Calculated properties

We ran DFT (PBE) on L21 FeCo<sub>2</sub>Si (110) (5.9 Å film) and found that its calculated bandgap is 0.00 eV. We ran DFT (PBEsol) on V<sub>Na</sub><sup>0</sup> in tetragonal NaBH<sub>4</sub> (space group P4<sub>2</sub>/nmc, #137) (24-atom cell) and found that its net μ<sub>spin</sub> per cell is 1 μB and its maximum local spin moment is 0.061 μB. We ran DFT (PBEsol) on ordered Cd<sub>0.5</sub>Hg<sub>0.5</sub>S (11-20) (space group P3m1, #156) (6.2 Å film) and found that its average nearest-neighbor distance ⟨d<sub>NN</sub>⟩ is 2.468 angstrom, its extent of the slab's atomic coordinates along the surface normal is 4.426 angstrom and its minimum atomic pair distance r<sub>min</sub> is 2.427 angstrom. When a 2D sheet of W<sub>2</sub>MoS<sub>6</sub> (space group Cm, #8) (1 layer) is calculated with MACE-MPA-0+D3(BJ) (machine-learned potential), the cleavage energy E<sub>cl</sub> is 0.54 J/m^2. We ran SevenNet-0+D3(BJ) (machine-learned potential) on Li<sub>4</sub>H<sub>3</sub>ZnN<sub>3</sub> (space group Imm2, #44) and found that its bulk modulus K is 67 GPa. When the (010) surface of TiMo3N2 (space group Imm2) (4.2 Å film) is calculated with DFT (PBEsol), the average nearest-neighbor distance ⟨d<sub>NN</sub>⟩ is 2.072 angstrom, the extent of the slab's atomic coordinates along the surface normal is 2.552 angstrom and the minimum atomic pair distance r<sub>min</sub> is 2.041 angstrom. When ordered Ga<sub>0.5</sub>Al<sub>0.5</sub>P (11-20) (space group P3m1, #156) (5.8 Å film) is calculated with HSE06@PBE, the electron affinity χ is 4.32 eV. We ran r2SCAN meta-GGA on Ga<sub>Zn</sub> in VZn<sub>3</sub> (space group Pm-3m, #221) (1 in 24) and found that its length of lattice vector a is 3.782 angstrom, its doped-site bond distance d<sub>avg</sub>, averaged over the 12 nearest neighbours is 2.682 angstrom and its lattice volume change on a per-atom basis is 0.090 %. We ran HSE06 hybrid DFT on S<sub>I</sub> (site 2 of 2) in β-BiI (1 in 12) (remark: doubtful) and found that its net μ<sub>spin</sub> per cell is 1 μB. We ran DFT (PBE) on antifluorite Li<sub>2</sub>Se and found that its relative permittivity ε<sub>r</sub> (electronic contribution, averaged over directions) is 4.343, its long-wavelength refractive index n<sub>∞</sub> averaged over polarisation directions is 2.084 and its optical birefringence (extraordinary minus ordinary) is 0.000. We ran DFT-LDA on antiferrodistortive SrTiO<sub>3</sub> (remark: doubtful) and found that its hole effective mass m<sub>h</sub>* harmonically averaged over directions is 1.523 m_0. We ran DFT-LDA on Se<sub>Te</sub> in B8 MgTe (1 in 24) (remark: doubtful: it includes the strain energy of another functional's geometry) and found that its energy of substitution is -0.65 eV.